amorphous Si47H29N18C6 at 2.487 g/cm³ by r²SCAN+rVV10 (remark: a learned potential made the glass) => vibrational specific heat (harmonic, T = 100 K) 0.259 J g⁻¹ K⁻¹, vibrational specific heat (harmonic, T = 150 K) 0.431 J g⁻¹ K⁻¹, vibrational specific heat (harmonic, T = 200 K) 0.581 J g⁻¹ K⁻¹, vibrational specific heat (harmonic, T = 250 K) 0.708 J g⁻¹ K⁻¹, vibrational specific heat (harmonic, T = 300 K) 0.812 J g⁻¹ K⁻¹, vibrational specific heat (harmonic, T = 400 K) 0.968 J g⁻¹ K⁻¹
amorphous boron germanium silicon oxide (B₀.₃₆Ge₀.₃₄Si₀.₃O₁.₈₂) by r²SCAN+rVV10 (remark: a learned potential made the glass) => electronic dielectric constant εel 2.28, static permittivity εs 4.25